Simulation summary

- SnCdO₃ (No. 12), +1.2% axial strain in the [010] direction: r²SCAN (remark: doubtful) hole conductivity effective mass (directional harmonic mean) 2.938 m₀
- NbTaK₂O₆ (No. 123), at 10 GPa: GGA-PBE computed lowest direct bandgap 2.064 eV
- NaKH₂S₂ (No. 6), -1% (001) biaxial strain: GGA-PBE b lattice parameter 4.900 Å, c-axis lattice parameter 6.361 Å, density 1.658 g cm⁻³, average nearest-neighbor distance ⟨dNN⟩ 1.860 Å, minimum first-shell distance around H 1.355 Å, longest H bond length in the first coordination shell 1.356 Å
- MnTe (No. 63), +2.4% [010] uniaxial strain, lateral dimensions fixed: GGA-PBEsol average nearest-neighbor distance ⟨dNN⟩ 2.743 Å, minimum first-shell distance around Te 2.743 Å, longest Te bond length in the first coordination shell 2.876 Å
- Ti₄STe₇ (No. 6): rev-vdW-DF2 ⟨dNN⟩ (Ti site, 6-fold coordination) 2.746 Å
- Ga₃InP₂Sb₂ (No. 160): SevenNet-0 (machine-learned potential) elastic tensor component C44 16.34 GPa, ν (Hill average) 0.321, empirically estimated Vickers hardness 2.864 GPa, polycrystalline longitudinal sound velocity 3.835 km s⁻¹, S-wave velocity of the polycrystalline material 1.968 km s⁻¹, elastic-constant Debye temperature TD 219.6 K
- As₂S₃, atomically thin sheet, in the As₂Se₃ lattice: HSE06@PBE computed VBM–CBM gap 1.28 eV
- Na3As-type Li₃P, +1% (0001) biaxial strain: GW (G0W0@PBEsol) computed lowest direct bandgap 2.954 eV
- W₄SeTe₇ (No. 6): rev-vdW-DF2 (remark: doubtful) electron effective mass 0.46 m₀
- HgZnS2 (Cm), -1.5% uniaxial strain along [010]: MACE-MPA-0+D3(BJ) (machine-learned potential) volume per atom 22.4 Å3/atom
- GeSi₂O₆ (No. 21): r²SCAN (remark: doubtful: it includes the strain energy of another functional's geometry) formation energy from the elements -2.59 eV/atom
- YGaIn₂N₄ (No. 6), +1% axial strain in the [001] direction: TASK (remark: doubtful) hole conductivity effective mass (directional harmonic mean) 1.786 m₀
- Ge₂SbBiS₅ (No. 156): rev-vdW-DF2 density 5.138 g cm⁻³, average nearest-neighbor distance ⟨dNN⟩ 2.710 Å, a-axis length 3.909 Å, c-axis lattice parameter 15.54 Å, average first-shell bond length around the S site 2.773 Å
- TiZrBa₂O₆ (No. 123), +2% axial strain in the [001] direction: PET-OMat-S (machine-learned potential) E_strain 3.955 meV per atom, tension-positive uniaxial stress 4.344 GPa
- tetragonal rutile SnO₂: GGA-PBE computed VBM–CBM gap 0.63 eV; vs lab value: band gap 3.7 eV (n-type)
- AlGa₂PAs₂ (No. 119): r²SCAN volume per atom 21.9 Å3/atom
- w-BN (No. 186), +2% axial strain in the [0001] direction: PBE+D3(BJ) computed VBM–CBM gap 5.17 eV; vs lab value: unstrained BN (phase not stated): band gap 6.0 eV
- ZrGeO₄ (No. 65): GGA-PBE (remark: doubtful) ε(0) 26.8
- LaIn3 (Pm-3m): vdW-DF-cx volume per atom 26.2 Å3/atom
- PbCdSSe (Pmm2): r²SCAN formation energy from the elements -0.56 eV/atom
- NbTi₂Zr₂N₅ (No. 12), ε_biax = -3% in the (001) plane, all other strains zero: GGA-PBEsol electronic density of states near the Fermi level (within about 0.2 eV) 0.362 states/eV per atom, E_strain 44.50 meV per atom, half-trace of the in-plane stress tensor (compression negative) -24.16 GPa
- SnInAg₆ (No. 123): GGA-PBEsol (remark: doubtful) electronic density of states near the Fermi level (within about 0.2 eV) 0.325 states/eV per atom
- Pt₄SiGe₃ (No. 6), +1% (010) biaxial strain: MACE-MPA-0 (machine-learned potential) E_strain 1.583 meV per atom, half-trace of the in-plane stress tensor (compression negative) 1.530 GPa
- MoW₃Se₈ (No. 25), +1.5% (010) biaxial strain: GFN1-xTB (tight binding) (remark: doubtful) electron effective mass 0.96 m₀
- rocksalt GeS: rev-vdW-DF2 formation energy from the elements -0.35 eV/atom; vs lab value: GeS (Pnma): formation enthalpy -17 kcal/mol (298 K)
- β-SnSe (No. 63), +2% (010) biaxial strain: rev-vdW-DF2 longest Se bond length in the first coordination shell 3.083 Å, (010) out-of-plane strain -0.455 %
- Al₂GaP₂As (No. 8): GFN1-xTB (tight binding) compression modulus 68 GPa
- Mo₂TiHfSi₈ (No. 6), -0.8% (100) biaxial strain: r²SCAN electronic density of states near the Fermi level (within about 0.4 eV) 0.368 states/eV per atom, E_strain 1.480 meV per atom, half-trace of the in-plane stress tensor (compression negative) -1.977 GPa
- As₂Se₃, atomically thin sheet: PBE0@PBE electron affinity (EA) 4.06 eV
- YGaO3 (I4/mcm): GGA-PBE volume per atom 11.3 Å3/atom
- orthorhombic perovskite TiBaO₃: revPBE computed VBM–CBM gap 2.40 eV; vs lab value: TiBaO3 (perovskite, P4mm): band gap 3.3 eV (approximate)
- GeSiO₄ (No. 150), at 6 GPa: r²SCAN a-axis length 4.836 Å, c-axis lattice parameter 8.827 Å, density 3.059 g cm⁻³, average nearest-neighbor distance ⟨dNN⟩ 1.646 Å, minimum first-shell distance around Ge 1.698 Å, longest Ge bond length in the first coordination shell 1.731 Å